Calculations on gallium-site lead (next to 2 As and 2 Se) in AgGa3As2Se2 in P-4m2, #115 (1 in 12) with BLYP yield a calculated HOMO-LUMO energy gap ΔE_HL of 0.000 eV.